{"compound": "amorphous InGaZnO4 of low density (4.75 g/cm³)", "system": "O atom (bonded to 1 In, 1 Ga and 1 Zn; 3.79 Å from the defect) at an O vacancy holding one H (charge +1; as H on metal; the missing O was bonded to 2 Ga and 1 Zn; nearest metals Zn at 2.0 Å, Ga at 2.5 Å, Ga at 3.3 Å, In at 3.6 Å and In at 3.7 Å)", "method": "DFT-r2SCAN", "remark": "not checked against measurements; a learned potential made the glass; includes a lasting rearrangement of the glass; without the cell's charged background, about 0.2 eV higher per unit of positive charge; with the core hole its sign may differ", "initial-state O 1s core-level binding energy shift relative to the O average in the defect-free film [eV]": -0.40, "O 1s BE shift (initial state only, same atom, defective minus pristine) [eV]": -0.31}
{"compound": "a-SiO₂ with 4.1 OH/nm²", "system": "reaction O-H* + (O)2Zr(NMe2)2* → (O)3Zr(NMe2)* + HNMe2 (later ligand exchange; following O-H* + Zr(NMe2)4 → O-Zr(NMe2)3* + HNMe2 and then O-H* + O-Zr(NMe2)3* → (O)2Zr(NMe2)2* + HNMe2; the grafted Zr is bonded to two O of the surface), 1.45 nm² cell", "method": "rev-vdW-DF2//r2SCAN+rVV10", "remark": "not checked against measurements; may be largely strain; one patch of a glass that a learned potential made", "energy of reaction to the separated products [eV]": 0.23, "surface reaction energy excluding product desorption [eV]": -0.73, "E_des of the gaseous product [eV]": 0.96}